Computed values

When Ca<sub>2</sub>AuO<sub>2</sub>Cl in R-3m, #166 (ε<sub>biax</sub> = +2% in the (0001) plane) is calculated with MS0 (remark: doubtful), the hole mass (harmonic mean over directions) is 7.160 m_e.

We ran rev-vdW-DF2 on Bi<sub>4</sub>S<sub>3</sub>Te<sub>3</sub> in Cm, #8 (ε<sub>biax</sub> = +3% in the (0001) plane) (remark: doubtful: it relaxed to a cell whose proportions differ from the given one's by over 8%) and found that its hole mass (harmonic mean over directions) is 0.225 m_e, its energy relative to the unstrained cell is 12.26 meV/atom and its mean in-plane stress, positive in tension is 2.120 GPa.